Simulation summary

DFT-PBEsol gives Ag2PdSn (No. 156) a crystal density of 10.21 g/cm^3, a mean NN distance of 2.758 angstrom, a unit-cell edge length a of 3.070 angstrom, a lattice parameter c of 8.788 angstrom and an average of the 12 shortest interatomic distances from the Pd site of 2.910 angstrom.
DFT-r2SCAN gives Sc2LuAlO6 (No. 187) a crystal density of 5.346 g/cm^3, a mean NN distance of 2.011 angstrom, a unit-cell edge length a of 3.436 angstrom, a lattice parameter c of 11.78 angstrom and an average of the 3 shortest interatomic distances from the Lu site of 1.984 angstrom.
DFT-r2SCAN gives Ta4FeTe4Se4 (No. 216) (remark: not the ground state) a crystal density of 8.156 g/cm^3, a mean NN distance of 2.549 angstrom, a unit-cell edge length a of 10.94 angstrom and an average of the 4 shortest interatomic distances from the Fe site of 2.554 angstrom.
DFT-r2SCAN predicts that rock-salt CaS (Fm-3m) has a crystal density of 2.581 g/cm^3, a mean NN distance of 2.852 angstrom, a unit-cell edge length a of 5.705 angstrom and an average of the 6 shortest interatomic distances from the S site of 2.852 angstrom. In the lab, CaS (Fm-3m) shows a density of 2.58 g/cm³ (oldhamite, cubic) and a = 5.697 Å.
DFT-PBE gives VP (Fm-3m) (remark: doubtful) a crystal density of 4.885 g/cm^3, a mean NN distance of 2.406 angstrom, a unit-cell edge length a of 4.811 angstrom and an average of the 6 shortest interatomic distances from the P site of 2.406 angstrom. Measurements on VP (P63/mmc) find a density of 4.993 g/cm³ (X-ray).
DFT-PBEsol gives zinc blende AlN (+1.6% isotropic strain within the (001) plane) a crystal density of 3.203 g/cm^3, a mean NN distance of 1.904 angstrom, a shortest center-to-vertex distance in the N coordination polyhedron of 1.904 angstrom, a maximum distance from N to its first-shell neighbors of 1.904 angstrom and an εzz (z normal to the (001) plane) of -1.844 %. Experiment gives unstrained AlN (point group 6mm, P63mc) a density of 3.26 g/cm³.
DFT-PBEsol gives YAlPAs (No. 160) a crystal density of 3.479 g/cm^3, a mean NN distance of 2.477 angstrom, a unit-cell edge length a of 4.144 angstrom, a lattice parameter c of 21.36 angstrom and an average of the 4 shortest interatomic distances from the Y site of 2.686 angstrom.
DFT-r2SCAN predicts that MoAs (No. 194) has a crystal density of 8.776 g/cm^3, a mean NN distance of 2.548 angstrom, a unit-cell edge length a of 3.349 angstrom, a lattice parameter c of 13.31 angstrom and an average of the 6 shortest interatomic distances from the As site of 2.551 angstrom.
DFT-r2SCAN gives InSc5N6 (No. 8) a crystal density of 4.280 g/cm^3, a mean NN distance of 2.148 angstrom, a unit-cell edge length a of 11.16 angstrom, a lattice constant b of 3.729 angstrom, a lattice parameter c of 7.902 angstrom and a β (conventional cell) of 90.28 deg.
DFT-PBEsol predicts that AlIn3SbP3 (R3m) has a crystal density of 4.659 g/cm^3, a mean NN distance of 2.492 angstrom, a unit-cell edge length a of 8.367 angstrom, a lattice parameter c of 10.34 angstrom and an average of the 4 shortest interatomic distances from the P site of 2.531 angstrom.
DFT-PBE predicts that Zn6S3Se2Te (No. 156) has a crystal density of 4.697 g/cm^3, a mean NN distance of 2.416 angstrom, a unit-cell edge length a of 4.003 angstrom, a lattice parameter c of 19.72 angstrom and an average of the 4 shortest interatomic distances from the Zn site of 2.459 angstrom.
DFT-PBEsol gives Hf2GeO6 (No. 71) a crystal density of 9.504 g/cm^3, a mean NN distance of 2.111 angstrom, a unit-cell edge length a of 3.508 angstrom, a lattice constant b of 4.973 angstrom, a lattice parameter c of 10.53 angstrom and an average of the 8 shortest interatomic distances from the Ge site of 2.101 angstrom.
DFT-PBEsol predicts that ordered In0.5Ga0.5Sb (No. 59) (under 6 GPa) has a crystal density of 7.622 g/cm^3, a mean NN distance of 2.802 angstrom, a shortest center-to-vertex distance in the In coordination polyhedron of 2.839 angstrom, a maximum distance from In to its first-shell neighbors of 3.025 angstrom and a (V − V0)/V0 of -22.04 %.
DFT-PBEsol predicts that SrH2 (No. 225) has a crystal density of 3.061 g/cm^3, a mean NN distance of 2.509 angstrom, a unit-cell edge length a of 5.794 angstrom and an average of the 4 shortest interatomic distances from the H site of 2.509 angstrom. In the lab, SrH2 (distorted PbCl2 type, Pnma) shows a density of 3.27 g/cm³.
DFT-PBEsol gives InGa2AuSb4 (No. 25) a crystal density of 6.514 g/cm^3, a mean NN distance of 2.670 angstrom, a unit-cell edge length a of 4.320 angstrom, a lattice constant b of 4.339 angstrom, a lattice parameter c of 12.76 angstrom and an average of the 4 shortest interatomic distances from the Au site of 2.666 angstrom.
DFT-PBEsol gives HfV3N4 (No. 166) a crystal density of 8.746 g/cm^3, a mean NN distance of 2.081 angstrom, a unit-cell edge length a of 2.985 angstrom, a lattice parameter c of 28.59 angstrom and an average of the 6 shortest interatomic distances from the V site of 2.067 angstrom.